DFT results

1. stannite CZGS (I-42m): PBEsol density 4.512 g/cm³, mean distance to the nearest neighbour 2.263 Å, lattice constant a 5.248 Å, lattice constant c 10.51 Å, mean distance from the Zn site to its 4 nearest neighbours 2.333 Å [lab value: density = 4.354 g/cm³ (stannite, 300 K, X-ray), a = 5.342, c = 10.513 Å (stannite, 300 K)]
2. Cd3MgZn2O6 (P31m), -0.5% uniaxial strain along [11-20]: PBEsol computed band gap 0.3 eV
3. α-beryllium dichloride (Ibam): r2SCAN+rVV10 computed band gap 7.0 eV
4. Hf2CaSrO6 (P4/mmm), P = 4 GPa: LDA volume 13 Å³/atom